Calculated properties

Ag1 Ga3 La2 (P3m1, no. 156) / r²SCAN / modulus of rigidity: 35.3 GPa / Young's modulus: 89.7 GPa / Poisson ratio: 0.27 / crystallographic density Dx: 6.85 g cm⁻³ / incompressibility K: 63.2 GPa / universal anisotropy index A^U: 0.72